Relaxed structures from a DFT study of interstitial O near the interface of SiO2 on Si(111)

They can include metastable forms and reference structures, such as a clean host or a free molecule. Learned potentials proposed many of the starting structures, and made any amorphous part.

A periodic cell (H12O171Si364), relaxed in HSE06:
547
Lattice="11.5491 13.3358 0 -11.5491 13.3358 0 -0.2515 0.7446 30.4363" pbc="T T T"
Si -2.003 16.954 0.545
Si -2.007 3.618 0.56
Si -3.942 13.527 0.629
Si -1.958 23.604 0.65
Si -0.104 0.285 0.7
Si 0.022 6.904 0.737
Si 3.739 6.93 0.712
Si -5.948 10.335 0.697
Si -1.967 10.26 0.681
Si 1.82 10.296 0.691
Si 5.598 10.348 0.668
Si 7.607 13.547 0.659
Si -0.108 13.624 0.701
Si 0.032 20.24 0.713
Si 3.757 20.271 0.74
Si 1.868 23.626 0.708
Si 1.954 3.455 0.751
Si -7.772 13.731 0.794
Si 3.777 13.733 0.795
Si 1.956 16.793 0.752
Si -5.88 16.927 0.804
Si 5.675 16.938 0.838
Si -3.935 20.192 0.831
Si -3.933 6.858 0.855
Si 7.59 9.179 1.311
Si -0.089 2.508 1.447
Si -3.961 9.172 1.359
Si -9.697 12.524 1.449
Si 1.848 12.527 1.445
Si -3.903 15.782 1.351
Si -0.09 15.847 1.446
Si 7.649 15.804 1.409
Si -0.041 22.486 1.448
Si 1.891 5.722 1.487
Si -1.94 5.803 1.484
Si -0.061 9.14 1.496
Si -7.797 9.155 1.528
Si 3.724 9.168 1.453
Si -5.876 12.526 1.508
Si -2.008 12.476 1.474
Si 5.672 12.529 1.508
Si 9.544 12.476 1.47
Si -1.934 19.142 1.452
Si 1.897 19.061 1.482
Si -5.897 19.151 1.542
Si 5.663 19.157 1.588
Si -7.726 15.842 1.759
Si 3.82 15.843 1.765
Si 7.615 9.172 3.705
Si -3.906 15.769 3.726
Si -0.078 2.495 3.823
Si -1.965 5.802 3.84
Si 1.869 5.777 3.848
Si -0.074 9.142 3.846
Si -3.935 9.162 3.759
Si 3.733 9.174 3.787
Si -9.703 12.5 3.822
Si -2.002 12.481 3.831
Si 1.846 12.501 3.818
Si 9.548 12.482 3.825
Si -0.079 15.831 3.82
Si 7.646 15.809 3.795
Si -1.958 19.134 3.8
Si 1.872 19.114 3.845
Si -0.05 22.492 3.79
Si -7.777 9.152 3.872
Si -5.861 12.499 3.863
Si 5.688 12.5 3.859
Si -5.876 19.154 3.865
Si 5.684 19.16 3.918
Si -7.757 15.825 4.046
Si 3.79 15.826 4.052
Si 5.67 8.085 4.499
Si -3.91 17.993 4.48
Si -1.991 21.393 4.502
Si -3.907 4.699 4.603
Si -0.059 4.698 4.65
Si -2.015 8.042 4.595
Si 1.853 8.017 4.61
Si -5.836 8.062 4.636
Si -7.788 11.384 4.638
Si -3.928 11.368 4.606
Si -0.072 11.374 4.611
Si 3.761 11.381 4.628
Si 7.621 11.364 4.591
Si -1.995 14.707 4.608
Si 9.558 14.705 4.613
Si -0.06 18.035 4.639
Si 1.847 21.353 4.612
Si -0.074 24.708 4.608
Si 3.78 4.725 4.718
Si -9.722 14.702 4.663
Si -5.803 14.705 4.674
Si 1.824 14.702 4.663
Si 5.744 14.703 4.676
Si 3.778 18.06 4.729
Si 5.662 8.09 6.82
Si -3.906 17.986 6.807
Si -1.965 21.4 6.853
Si -3.908 4.708 6.961
Si -0.061 4.705 6.997
Si 3.785 4.719 7.044
Si -2.002 8.042 6.967
Si 1.87 8.025 6.971
Si -5.837 8.057 6.991
Si -7.781 11.381 6.998
Si -3.919 11.368 6.969
Si -0.074 11.373 6.969
Si 3.777 11.37 6.994
Si 7.63 11.361 6.955
Si -9.715 14.698 7.019
Si -5.818 14.715 7.024
Si -1.998 14.715 6.976
Si 1.833 14.696 7.018
Si 5.728 14.697 7.018
Si 9.554 14.704 6.974
Si -0.064 18.041 6.987
Si 1.846 21.363 6.97
Si -0.084 24.703 6.971
Si 3.78 18.052 7.053
Si -3.941 20.26 7.349
Si -2.004 16.95 7.741
Si -0.091 0.245 7.788
Si -1.993 3.594 7.753
Si 1.855 3.593 7.789
Si -3.92 6.929 7.771
Si -0.064 6.936 7.757
Si 3.816 6.946 7.769
Si 1.844 10.248 7.752
Si -5.845 10.276 7.775
Si -1.994 10.263 7.765
Si 5.717 10.254 7.759
Si -7.765 13.606 7.788
Si -3.905 13.584 7.776
Si -0.093 13.585 7.787
Si 3.781 13.596 7.784
Si 7.645 13.574 7.77
Si 1.849 16.926 7.788
Si 5.727 16.932 7.763
Si -5.808 16.959 7.76
Si -0.087 20.268 7.752
Si 3.781 20.283 7.777
Si -2.007 23.583 7.76
Si 1.836 23.587 7.753
O -4.109 20.206 8.95
Si -1.994 3.599 10.101
Si 1.859 3.598 10.135
Si -3.922 6.933 10.135
Si -0.053 6.934 10.118
Si 3.815 6.934 10.133
Si 1.835 10.242 10.106
Si 5.716 10.248 10.133
Si -5.844 10.273 10.131
Si -1.991 10.266 10.132
Si -3.915 13.582 10.127
Si -0.097 13.585 10.145
Si 7.633 13.572 10.12
Si 11.452 13.581 10.146
Si 1.849 16.931 10.133
Si 5.733 16.93 10.106
Si -5.801 16.957 10.122
Si -2.01 16.955 10.105
Si -0.077 20.276 10.124
Si 3.781 20.269 10.123
Si -1.999 23.585 10.141
Si 1.831 23.581 10.107
Si -7.769 13.608 10.155
Si 3.781 13.597 10.151
Si -3.94 20.262 10.553
Si -0.082 2.484 10.885
Si -1.979 5.828 10.882
Si 1.881 5.823 10.908
Si -0.083 9.141 10.945
Si -7.781 9.158 10.879
Si -3.913 9.164 10.915
Si 3.772 9.156 10.888
Si -9.707 12.463 10.884
Si -5.84 12.488 10.936
Si 1.84 12.46 10.883
Si 5.712 12.472 10.928
Si -3.9 15.804 10.896
Si -0.096 15.826 10.88
Si 3.802 15.849 10.886
Si 7.65 15.797 10.883
Si -7.736 15.861 10.89
Si 5.696 19.142 10.908
Si 1.858 19.156 10.907
Si 7.64 9.213 11.048
Si -2.018 12.478 10.963
Si 9.529 12.469 10.96
Si -1.94 19.144 11.003
Si -0.085 22.479 10.954
Si -5.905 19.111 11.084
Si -0.08 2.487 13.227
Si -1.968 5.832 13.228
Si 3.763 9.152 13.228
Si -9.721 12.444 13.229
Si 1.83 12.442 13.228
Si -3.887 15.796 13.244
Si -0.085 15.822 13.227
Si 7.662 15.795 13.23
Si -7.733 15.881 13.243
Si 3.816 15.878 13.232
Si 3.76 22.489 13.217
Si 1.88 5.815 13.277
Si -0.1 9.13 13.322
Si -3.911 9.167 13.276
Si -5.846 12.488 13.3
Si -2.045 12.485 13.336
Si 5.705 12.484 13.3
Si 9.5 12.484 13.339
Si 5.688 19.131 13.266
Si -1.941 19.151 13.327
Si 1.874 19.152 13.273
Si -0.101 22.467 13.332
Si -5.902 19.106 13.403
Si -3.912 22.537 13.381
Si -9.662 14.706 13.842
Si 1.886 14.706 13.833
Si -3.884 4.694 13.927
Si -5.854 8.044 13.942
Si -0.055 4.705 14.017
Si 5.688 8.047 13.989
Si -7.783 11.358 14.023
Si 3.768 11.358 14.027
Si -5.833 14.739 14.027
Si 5.717 14.738 14.018
Si -3.885 18.021 13.973
Si -2.037 8.013 14.129
Si 1.866 8.034 14.055
Si -0.118 11.37 14.068
Si -1.974 14.721 14.118
Si 9.575 14.723 14.111
Si -0.029 18.021 14.07
Si 1.867 21.37 14.053
Si -0.119 24.709 14.069
Si -3.961 11.355 14.183
Si 7.586 11.387 14.242
Si 3.77 18.065 14.177
Si -2.029 21.354 14.174
Si -7.817 18.042 14.254
Si -9.623 14.685 16.125
Si 1.924 14.684 16.116
Si 7.691 17.995 16.239
Si -5.86 8.041 16.257
Si 5.685 8.047 16.299
Si -3.858 17.985 16.278
Si -0.021 4.714 16.364
Si 1.876 8.035 16.408
Si -7.817 11.343 16.368
Si 3.734 11.346 16.373
Si -0.178 11.36 16.425
Si -5.838 14.747 16.37
Si 5.714 14.749 16.363
Si -0.008 18.039 16.406
Si 1.877 21.372 16.405
Si -0.179 24.701 16.425
Si -2.077 7.948 16.525
Si -1.944 14.741 16.509
Si 9.603 14.746 16.503
Si -4.008 11.332 16.601
Si 7.54 11.35 16.649
Si 3.772 18.073 16.622
Si -2.07 21.285 16.562
Si -7.795 18.062 16.681
Si -7.754 13.582 17.028
Si 3.795 13.588 17.022
Si -4.102 6.79 17.148
Si 1.765 10.273 17.095
Si -11.482 13.625 17.063
Si 0.071 13.621 17.058
Si 5.8 16.982 17.148
Si 1.761 23.61 17.093
Si 1.804 3.449 17.168
Si -1.933 3.682 17.229
Si -0.043 6.927 17.168
Si -3.94 13.641 17.167
Si 7.609 13.658 17.189
Si 1.828 16.781 17.164
Si -5.754 16.972 17.179
Si -4.101 20.123 17.174
Si -0.033 20.26 17.186
Si 3.843 7.054 17.329
Si -5.996 10.155 17.268
Si -2.066 10.167 17.304
Si 5.549 10.164 17.298
Si -1.929 17.008 17.253
Si 3.851 20.391 17.303
Si -2.06 23.511 17.323
H -7.809 13.615 18.506
H 3.739 13.631 18.5
O -11.012 13.791 18.644
O 0.552 13.79 18.635
O 1.499 2.992 18.739
O -4.641 6.468 18.698
O 1.658 10.3 18.726
O 1.555 16.317 18.739
O -4.642 19.796 18.721
O 1.639 23.638 18.723
O -4.123 13.86 18.791
O 7.433 13.894 18.811
O -5.405 17.201 18.784
O 6.138 17.218 18.754
O -1.819 3.915 18.866
O 4.121 7.455 18.929
O -6.308 9.851 18.881
O 5.225 9.864 18.908
O -1.814 17.236 18.891
O 4.131 20.787 18.905
O -2.016 9.962 18.952
O -1.989 23.313 18.97
Si 0.169 6.823 19.498
Si 1.207 14.956 19.548
Si 0.175 20.157 19.513
Si -10.36 14.962 19.552
Si 6.562 18.512 19.641
Si -4.985 18.502 19.663
Si -7.014 8.733 19.849
H 1.215 5.846 19.872
Si 4.528 8.737 19.871
H 1.213 19.175 19.897
O -1.287 6.27 20.043
O -1.29 19.608 20.043
O 0.603 8.286 20.106
O -3.584 11.679 20.099
O 7.972 11.688 20.093
O 0.608 21.62 20.119
Si 1.611 22.901 20.149
Si -2.026 4.823 20.203
Si 1.611 9.563 20.152
Si -3.524 13.285 20.158
Si 8.028 13.294 20.17
Si -2.021 18.159 20.217
O -2.009 13.789 20.34
O -9.01 14.429 20.262
O 2.542 14.409 20.271
Si -2.658 10.387 20.372
O 9.542 13.792 20.362
Si -2.65 23.734 20.381
O -3.618 4.914 20.451
O 3.134 9.2 20.545
O -3.613 18.243 20.471
O 3.141 22.54 20.518
O 0.13 1.897 20.733
O 0.132 15.233 20.714
O -6.239 18.704 20.678
O 5.316 18.71 20.668
O -3.569 9.243 21.046
O -3.568 22.586 21.041
O -6.021 8.495 21.129
O 5.53 8.494 21.142
O 1.102 10.652 21.218
O 1.104 23.987 21.219
O -1.508 10.725 21.43
O -4.348 13.82 21.401
O 7.201 13.811 21.419
Si -0.911 14.228 21.43
O -1.421 4.151 21.52
Si 10.639 14.228 21.452
O -6.786 14.718 21.545
O 4.766 14.727 21.548
O -1.401 17.501 21.534
O -1.51 24.069 21.453
Si -8.383 14.796 21.695
Si 3.169 14.791 21.7
O -0.16 12.9 21.943
Si -4.84 9.155 22.045
Si 6.717 9.158 22.046
Si -0.129 11.29 22.018
Si -0.123 24.626 22.029
O -0.153 26.237 21.959
O -8.832 16.292 22.131
O 2.712 16.286 22.131
Si -6.362 18.846 22.285
Si 5.193 18.84 22.277
Si -5.52 14.214 22.394
Si 6.024 14.212 22.402
O 1.387 6.819 22.588
O -5.245 10.615 22.609
O 6.312 10.619 22.608
O -1.535 15.115 22.638
O 1.39 20.157 22.595
O -4.911 6.086 22.679
O 10.019 15.117 22.661
O -4.912 19.426 22.674
O 3.939 6.442 22.762
O -8.903 13.773 22.845
O 2.65 13.768 22.849
O 3.943 19.768 22.757
Si -1.117 3.347 22.871
Si -1.115 16.673 22.874
H 0.604 7.221 22.963
H 0.618 20.578 22.97
O -6.435 17.442 23.081
O 5.123 17.433 23.068
O 0.424 3.436 23.241
O -5.959 12.972 23.295
O 5.567 12.969 23.291
O 0.424 16.748 23.259
O -4.441 8.396 23.438
O -4.961 15.342 23.385
O 6.588 15.331 23.401
O -4.423 21.733 23.436
Si 1.987 3.386 23.517
O -0.002 10.833 23.547
Si 1.989 16.714 23.522
Si 2.549 6.339 23.609
Si 2.556 19.671 23.609
O 0.014 24.166 23.555
Si -5.506 11.559 23.887
Si 6.035 11.562 23.883
Si -4.521 6.887 24.008
Si -4.513 20.223 24.002
O -1.854 4.019 24.124
O 2.447 4.805 24.065
O -1.86 17.335 24.127
O 2.445 18.137 24.064
Si -5.563 16.611 24.151
Si 5.989 16.611 24.151
Si -9.277 14.04 24.405
Si 2.273 14.035 24.408
O -3.125 6.324 24.632
O -3.119 19.653 24.624
O -10.791 13.594 24.681
O 0.755 13.597 24.678
O -9.205 15.629 24.651
O 2.357 15.624 24.655
O 4.815 11.039 24.794
O -6.727 11.052 24.805
O -4.33 17.394 24.803
O 7.224 17.394 24.801
O 2.293 10.871 24.939
O -4.213 11.736 24.86
O 7.326 11.759 24.853
H -1.687 13.102 24.891
H 9.865 13.095 24.892
O 2.362 7.141 25.012
Si 0.713 10.576 24.957
O -5.741 19.963 25.046
O 2.381 20.476 25.012
Si 0.725 23.914 24.968
O 2.303 24.216 24.956
Si -2.906 4.76 25.066
Si -2.907 18.089 25.062
O 5.805 19.96 25.058
O 0.573 9.015 25.291
O 0.593 22.351 25.295
O -8.236 13.249 25.35
O 3.308 13.236 25.352
O -6.526 16.193 25.375
O 5.019 16.204 25.373
Si -8 11.666 25.586
Si 3.542 11.651 25.574
Si -0.432 13.059 25.638
Si -0.431 26.394 25.64
O 0.01 11.542 26.041
O 0.014 24.879 26.05
Si 1.463 7.934 26.091
Si 1.477 21.263 26.092
Si 7.531 11.968 26.447
Si -4.013 11.978 26.451
O -2.458 4.645 26.615
O -2.461 17.974 26.611
Si -5.811 19.617 26.63
Si 5.738 19.61 26.643
O -4.039 13.549 26.819
O -2.613 11.308 26.913
O 8.934 11.289 26.886
O 7.503 13.527 26.857
Si -6.455 16.6 26.936
Si 5.092 16.598 26.936
O 0.344 20.458 26.948
O 0.342 7.134 26.967
O -0.57 13.954 26.962
O 10.974 13.961 26.959
O -5.754 18.058 27.032
O 5.803 18.05 27.04
O -4.508 7.034 27.17
O 2.467 8.595 27.177
O 6.358 11.227 27.242
O 3.757 11.435 27.165
O -7.785 11.455 27.178
O -4.506 20.379 27.151
O 2.468 21.915 27.194
O 4.368 6.819 27.254
O -5.186 11.266 27.27
O 4.368 20.139 27.277
O -7.905 16.662 27.614
O 3.641 16.665 27.614
O -5.617 15.48 27.728
O 5.921 15.469 27.723
O -0.615 3.148 27.801
O -0.922 9.376 27.796
O -3.051 15.733 27.817
O 8.488 15.738 27.796
O -0.606 16.481 27.785
O -0.915 22.704 27.784
Si -2.129 3.701 27.89
O -9.975 15.121 27.926
O 1.579 15.114 27.933
Si -2.119 17.034 27.884
Si -0.022 1.661 28.047
Si 3.748 8.083 28.018
O -6.662 9.234 28.019
Si -6.533 10.839 28.005
Si 5.011 10.836 27.998
Si -4.242 14.681 27.952
Si 7.301 14.685 27.962
Si -0.018 14.994 28.047
Si 3.763 21.421 28.026
O -2.08 7.055 28.099
Si -0.643 7.792 28.08
O 4.869 9.234 28.068
Si -2.239 10.276 28.097
O -2.075 20.385 28.08
Si -0.637 21.117 28.062
Si -2.23 23.608 28.079
Si -3.575 7.633 28.303
O -3.478 9.242 28.255
Si -3.569 20.964 28.288
O -3.467 22.573 28.259
Si -8.855 15.975 28.71
Si 2.696 15.977 28.712
O -2.329 4.414 29.336
O -2.306 17.759 29.323
O -4.238 14.039 29.431
O -2.061 24.449 29.443
O -0.443 1.087 29.495
O 0.004 7.623 29.542
O 3.349 7.653 29.509
O -2.074 11.095 29.474
O -6.481 11.343 29.527
O 5.081 11.392 29.502
O 7.314 14.086 29.458
O -0.449 14.43 29.495
O 0.02 20.943 29.519
O 3.393 21.03 29.535
O 1.989 3.814 29.596
H 1.536 11.029 29.637
O -8.041 14.912 29.632
O 3.515 14.919 29.635
O 1.99 17.151 29.597
O -4.262 7.231 29.69
O -4.26 20.55 29.668
H 1.665 24.35 29.654
H -6.309 17.674 29.763
H 5.265 17.697 29.794
